- La₂SiO₅ (101̄) (P2₁/c)/Si (111) (Fd3̄m), lattice match 2: r2SCAN+rVV10 with HSE06 band edges band offset VBM(film) − VBM(substrate) -3.34 eV, band offset CBM(film) − CBM(substrate) 1.78 eV
- BaZnO₂ (101̄0) (P3₁21)/La₂Pd₂O₅ (100) (P4₂/m): r2SCAN+rVV10 with HSE06 band edges band offset VBM(film) − VBM(substrate) -0.645 eV, band offset CBM(film) − CBM(substrate) 0.474 eV
- BiCuS₂ (001) (Pnma)/CaCd₂P₂ (0001) (P3̄m1): r2SCAN+rVV10 with HSE06 band edges band offset VBM(film) − VBM(substrate) -1.03 eV, band offset CBM(film) − CBM(substrate) -1.44 eV
- MoS₂ (0001) (P6₃/mmc)/CdSe (111)A (F4̄3m): r2SCAN+rVV10 with HSE06 band edges band offset VBM(film) − VBM(substrate) 0.543 eV, band offset CBM(film) − CBM(substrate) 0.599 eV
- Cmce P(010) on Fm-3m RbI(110): r2SCAN+rVV10 with HSE06 band edges band offset VBM(film) − VBM(substrate) 1.64 eV, band offset CBM(film) − CBM(substrate) -2.57 eV
- KErS₂ (101̄4) (R3̄m)/Ga₂AsP (100) (P4̄m2) [zincblende (110)]: r2SCAN+rVV10 with HSE06 band edges (remark: 4f levels left out) band offset VBM(film) − VBM(substrate) -1.19 eV, band offset CBM(film) − CBM(substrate) 0.250 eV
- PbS (100) (Fm3̄m)/CaO (100) (Fm3̄m): r2SCAN+rVV10 with HSE06 band edges band offset VBM(film) − VBM(substrate) 1.73 eV, band offset CBM(film) − CBM(substrate) -3.14 eV
- La₂O₃ (011̄1) (P3̄m1)/Sc₂S₃ (001) (Fddd): r2SCAN+rVV10 with HSE06 band edges band offset VBM(film) − VBM(substrate) -1.12 eV, band offset CBM(film) − CBM(substrate) 2.22 eV
- MgSe (100) (Fm3̄m)/V₂MoO₈ (100) (Cmm2): r2SCAN+rVV10 with HSE06 band edges band offset VBM(film) − VBM(substrate) 1.48 eV, band offset CBM(film) − CBM(substrate) 2.07 eV
- PbS (110) (Fm3̄m)/ZrSiO₄ (100) (I4₁/amd): r2SCAN+rVV10 with HSE06 band edges band offset VBM(film) − VBM(substrate) 3.56 eV, band offset CBM(film) − CBM(substrate) -2.49 eV
- AlGaN₂ (110) (Pmc2₁) [wurtzite (10-10)]/SrIn₂O₄ (001) (Pnma), lattice match 3: r2SCAN+rVV10 with HSE06 band edges band offset VBM(film) − VBM(substrate) 1.01 eV, band offset CBM(film) − CBM(substrate) 1.91 eV
- Mg₂SiO₄ (100) (Pnma)/WSe₂ (0001) (P6₃/mmc): r2SCAN+rVV10 with HSE06 band edges band offset VBM(film) − VBM(substrate) -1.28 eV, band offset CBM(film) − CBM(substrate) 4.09 eV
- I41/a BaMoO4(001) on P-4m2 AlInAs2(001) [zincblende (100)]: r2SCAN+rVV10 with HSE06 band edges band offset VBM(film) − VBM(substrate) -4.11 eV, band offset CBM(film) − CBM(substrate) 0.0143 eV
- CaAgP (101̄0) (P6̄2m)/Li₂CeP₂ (0001) (P3̄m1): r2SCAN+rVV10 with HSE06 band edges band offset VBM(film) − VBM(substrate) 1.26 eV, band offset CBM(film) − CBM(substrate) -0.0342 eV
- BiTaO₄ (010) (Pnna)/Rb₂S (111) (Fm3̄m): r2SCAN+rVV10 with HSE06 band edges band offset VBM(film) − VBM(substrate) -0.522 eV, band offset CBM(film) − CBM(substrate) 0.732 eV
- I4/mmm K2HgO2(001) on I-42d CuGaSe2(110): r2SCAN+rVV10 with HSE06 band edges band offset VBM(film) − VBM(substrate) 0.800 eV, band offset CBM(film) − CBM(substrate) 2.72 eV